r2SCAN + transition-state theory with r2SCAN vibrations gives AlCu₃ [Pmmn] (Al-rich by 0.2 at.%, lattice parameter a smaller than b) (remark: this method missed its lab check on diffusion in compounds; leaves out a mechanism that could be faster; a lower path may exist) a Arrhenius activation energy at 300 °C of the net-transport (not tracer) diffusivity of Cu (along c) of 1.86 eV, a log10 of the net-transport (not tracer) diffusivity of Cu in cm²/s at 100 °C (along c) of -27.0, a log10 of the net-transport (not tracer) diffusivity of Cu in cm²/s at 300 °C (along c) of -18.2, a log10 of the net-transport (not tracer) diffusivity of Cu in cm²/s at 400 °C (along c) of -15.8, a prefactor of the net-transport (not tracer) diffusivity of Cu (along c) of 0.01 cm²/s and an activation volume of the net-transport (not tracer) diffusivity of Cu (along c) of 0.85 atomic volumes.
PBEsol + transition-state theory with r2SCAN vibrations gives Al₂Cu [I4/mcm] (0.2 atomic percent excess aluminum) (remark: the same calculation in r2SCAN missed its lab check on diffusion in compounds; a lower path may exist) a Arrhenius activation energy at 300 °C of the net-transport (not tracer) diffusivity of Cu (in the basal plane) of 1.80 eV, a log10 of the net-transport (not tracer) diffusivity of Cu in cm²/s at 100 °C (in the basal plane) of -26.3, a log10 of the net-transport (not tracer) diffusivity of Cu in cm²/s at 300 °C (in the basal plane) of -17.8 and a log10 of the net-transport (not tracer) diffusivity of Cu in cm²/s at 400 °C (in the basal plane) of -15.5.